Simulation summary

Crystal	System	Theory	Remark	Result
Ti(NMe2)4 adsorbed on Ge(100)-(2×1), with one H on each dimer atom	coverage 0.78 per nm², intact	r2SCAN+rVV10	-	Bader charge on the adsorbate (net, positive for electron loss) 0.00 e; adsorption-induced vacuum level shift -0.27 eV
reactant complex of the gas-phase reaction MoH2Cp2 + SiH(OSiH3)3 → MoH(Si(OSiH3)3)Cp2 + H2	singlet; second reactant: a molecular model of a hydride; surface modeled: silica	ωB97X-D3(BJ)	-	r_Mo–H (bond cleaved in the reaction) 1.67 Å; Mayer bond order of the Mo–H bond broken in the reaction 0.80; r_H–Si (bond cleaved in the reaction) 1.47 Å; Mayer bond order of the H–Si bond broken in the reaction 0.97; Mo–Si separation for the bond created by the reaction 4.38 Å; Mayer bond order (MBO) of the Mo–Si bond created during the reaction 0.03
clean (111)-oriented Cu2O surface	surface Cu atom (bonded to O, and to N of the adsorbate; 0.4 Å below the adsorbate-free surface's top heavy atom) beside reacted SiH3(NiPr2) (split into C6H16NSi (on Cu and O) and H (on Cu)), coverage 0.81 per nm²	r2SCAN ΔSCF on r2SCAN+rVV10 geometries	its lab check passed, but had no case like this; another termination may be more stable; the surface is metastable, as it has a lower form; includes a rearrangement of the slab; its calibration, in a metal, may not carry over; other products may be lower; less sure for a transition metal in a compound	BE(Cu 2p3/2) relative to E_vac of the surface prior to adsorption (single-line experimental calibration) 937.90 eV
Hf0.5Zr0.5O2:Ga,Sc (P21/c monoclinic), Ga on 3.12% and Sc on 3.12% of cation sites, compensating vacancies on 1.56% of O sites	stress-free, one quasi-random Hf15Zr15GaScO63 cell	HSE06 hybrid DFT	not checked against measurements	computed electronic band gap (counting any defect levels) 5.27 eV
isolated Mo_ad on Au(111) (biaxial tension, ε = 3%)	-	r2SCAN+rVV10	not checked against measurements; the adatom is metastable, as it's lower once it enters or rearranges the surface; functionals disagree on its spin	hopping barrier along the easiest diffusion direction 0.080 eV
the reaction HCOOH* → HCO* + OH* on Mo(110) precovered with 10.7 CO per nm²	1.12 nm² cell	harmonic transition-state theory on r2SCAN+rVV10//rev-vdW-DF2	the same calculation in rev-vdW-DF2 missed its lab check on clean surfaces' barriers; the barrier may be too high, as the path starts above the reactants' lowest state	log10 of the forward rate coefficient in s⁻¹ at 200 °C 5.5; log10 of the forward rate coefficient in s⁻¹ at 300 °C 6.8; log10 of the forward rate coefficient in s⁻¹ at 400 °C 7.7; log₁₀(k_−1/s⁻¹), reverse step, per site with θ = 1 for each reacting adsorbate, T = 300 °C -5.4
C on S's site in free-standing monolayer MoS2 (2H) under 4% biaxial tension	-	r2SCAN+rVV10	not checked against measurements	formation energy when neutral (from graphite and α-S) 3.82 eV
aqueous cleavage of the Si-H bond of SiF3-H by F⁻ with NH4⁺	3 further explicit waters, etchant at 1 mol/L, its parts already together, an alternative to the lowest path found, associative path	PBE0-D3(BJ)/SMD//B3LYP-D4	this method missed its lab check; rough, as a constrained structure stands in for a saddle	overall free-energy barrier ΔG‡ (25 °C, largest climb from the reactants or any earlier minimum) 65.9 kJ mol⁻¹
dimerized Si(100) (2×1) with a monolayer of Br, one on each dimer atom	C atom (in CH3; bonded to 3 H, and to Si of the surface) of reacted AlMe3 (split into C2H6AlBr (with Br from the slab, with no bond to the surface) and CH3 (on Si)), coverage 0.85 per nm²	HSE06 ΔSCF on r2SCAN+rVV10 geometries	its lab check passed, but had no case like this; other products may be lower	BE(C 1s) relative to E_vac of the surface prior to adsorption (single-line experimental calibration) 289.08 eV
indium zinc oxide (amorphous, 1 In per 3 Zn)	O atom (neighbours Zn at 1.96 Å (which has 4 O), Zn at 2.00 Å (5 O), In at 2.10 Å (5 O), In at 2.47 Å (6 O)), defect-free, quenched sample 7, 1 eV broadening, energy scale calibrated to ZnO's measured peak	LAK with a full core hole on r2SCAN geometries	not checked against measurements; a learned potential made the glass	σ_peak (O K-edge absorption, 1st of 3 peaks) 1.11 Mb; O K-edge absorption cross section at the 2nd of 3 peaks 0.80 Mb; σ_abs at the 3rd of 3 O K-edge peaks 0.41 Mb
wurtzite AlN co-doped with Ca (16.7% of cation sites) and Hf (16.7% of cation sites)	(0001) film at -2% biaxial strain, one quasi-random Al32Ca8Hf8N48 cell, uniform polarization reversal through the layered hexagonal structure	GGA-PBEsol	the same calculation in r2SCAN+rVV10 missed its lab check; real films switch at far lower fields	intrinsic Ec from the steepest slope of the path (forward) 35.3 MV/cm; backward-switching intrinsic Ec, from the steepest gradient of the energy–polarization path 34.3 MV/cm
reaction I2* → 2 I* on Al-terminated D023-ZrAl3(110)	-	RPBE//rev-vdW-DF2	not checked against measurements	reaction energy E_rxn, non-interacting separate adsorbates -2.28 eV